First-principles data

DFT (r2SCAN) predicts that a Zn atom (bonded to 3 O and 1 H; to 4 O without the defect; 1.79 Å from the defect) at an O vacancy holding one H (charge +1; as H on metal; the missing O was bonded to 1 In, 1 Ga and 2 Zn; nearest metals Ga at 1.9 Å, In at 2.2 Å, Zn at 2.3 Å, Zn at 2.5 Å and Zn at 3.6 Å) in amorphous InGaZnO4 generated with a cooling rate of 270 K/ps (remark: not checked against measurements; a learned potential made the glass; includes a lasting rearrangement of the glass; without the cell's charged background, about 0.2 eV higher per unit of positive charge; with the core hole its sign may differ) has a Zn 1s BE shift (initial state only) vs. mean Zn BE of the defect-free film of 0.45 eV and a Zn 1s binding energy shift in the initial-state approximation, relative to the same atom without the defect of 0.58 eV.